Simulation summary

At the r²SCAN level, an H atom (of a hydroxyl; nearest O at 0.981 and 1.98 Å; its O has Ga at 1.95 Å (which has 4 O), Ga at 2.07 Å (5 O), In at 2.53 Å (6 O)) at interstitial H (charge -1; as a hydroxyl; nearest metals Ga at 2.5 Å, Ga at 2.5 Å, Zn at 2.6 Å, Zn at 3.0 Å and In at 3.3 Å) in InGaZnO4 in the amorphous phase (remark: such values missed their lab check, which had only other elements; a learned potential made the glass; it may ionize in a larger cell; metals trap two of the electrons, and in HSE06 such forms are almost never as stable as charge +1; includes a lasting rearrangement of the glass) shows a NQCC C_Q for ²H of 0.250 MHz and an asymmetry parameter of the nuclear quadrupole interaction of 0.09.